{"formula": "trirutile-type MgBi₂O₆", "case": "Au incorporated on the Mg sublattice (Au_{Mg}), on 1 of 4 sublattice sites", "xc": "DFT (r2SCAN)", "cell parameter a [Å]": 4.869, "unit cell dimension c [Å]": 9.936, "mean dopant–neighbour distance over the 6 closest atoms [Å]": 2.124, "atomic volume change ΔΩ/Ω0 [%]": 2.884}
{"formula": "ScPd2Ag", "sg": "P4/mmm", "case": "Cd substituting for Ag, 1 in 8", "xc": "DFT (r2SCAN)", "cell parameter a [Å]": 4.154, "unit cell dimension c [Å]": 3.795, "mean dopant–neighbour distance over the 12 closest atoms [Å]": 2.875, "atomic volume change ΔΩ/Ω0 [%]": 0.841}
{"formula": "C11b Cr2Al", "sg": "I4/mmm", "case": "Mo substituting for Cr, 5.56% Mo", "xc": "DFT (r2SCAN)", "cell parameter a [Å]": 2.947, "unit cell dimension c [Å]": 8.663, "mean dopant–neighbour distance over the 4 closest atoms [Å]": 2.446, "atomic volume change ΔΩ/Ω0 [%]": 1.550}
{"formula": "tetragonal Ti₂CrCoPt₂Al₂", "sg": "P-4m2, no. 115", "xc": "DFT (PBEsol)", "cell parameter a [Å]": 4.243, "unit cell dimension c [Å]": 6.050}